Computed values

r2SCAN meta-GGA predicts that Si: the Si(001) surface with 1 F added and 3 Si removed, structure 972ea4 has an E_rel (start = 0) of -0.26 eV.